First-principles data

HSEsol predicts that a sheet of SnPtS2Se2 has a conduction band minimum below the vacuum level of 4.52 eV. PBEsol predicts that Ga2AlInO6 (space group R3) has a GaAlO3–GaInO3 mixing energy (R-3 endmembers as reference) of 24.52 meV atom⁻¹. PBE predicts that the (11-20) surface of trigonal Y3C2Br (space group No. 164) (7.2 Å thick) has a calculated minimum vertical band gap of 0.464 eV. r²SCAN predicts that orthorhombic Ti2HfCN2 (space group No. 44) has a density of states within about 0.2 eV of the Fermi energy of 0.358 states/eV per atom. PBEsol gives Ga on the Al site (GaAl) in rhombohedral InAlO3 (space group No. 161) (sublattice concentration 1/8) a substitution energy E_sub of 2.97 eV. PBEsol gives the (110) surface of zinc-blende cadmium(II) oxide (9.0 Å thick) a surface energy per unit area of 0.82 J/m^2. Measurements on CdO (Fm-3m) find a mean surface energy of 0.5 J/m² (rough surface enthalpy from heat of dissolution of powder, heat of solution calorimetry). rSCAN predicts that Au substituting for Pt (site 1 of 2) in WMoPt2 (space group Pmm2) (25% Au) has a density of states within about 0.4 eV of the Fermi energy of 0.606 states/eV per atom. PBEsol predicts that B27 titanium monosilicide (remark: doubtful: it includes the strain energy of another functional's geometry) has an E_form of -0.85 eV/atom. Experiment gives it a formation enthalpy of -159 kJ/mol. PBE predicts that the (110) surface of tetragonal zircon bismuth orthovanadate (10.5 Å thick) has a conduction band minimum below the vacuum level of 5.14 eV. PBE predicts that neutral C in an interstitial position (C_i) in tetragonal Pt (platinum) (space group No. 139) (in-plane strain: -1% biaxial, plane: (001), cell size: 27 atoms, μi = μi(pure element)) (remark: doubtful) has an E_form of 2.08 eV. LDA predicts that F substituting for O (site 1 of 6) in Ba3Sr3P4O16 (space group C2/m) (1 in 16) has a calculated largest energy gap near the Fermi level of 2.696 eV and a calculated HOMO-LUMO energy gap ΔEHL of 0.000 eV. PBE+D3 predicts that a neutral In-site vacancy (VIn) (3-fold site) in rhombohedral In2CTe (space group No. 160) (supercell of 28 atoms) has a net spin magnetic moment per cell of 2.986 μB and a largest atomic spin magnetic moment of 0.703 μB.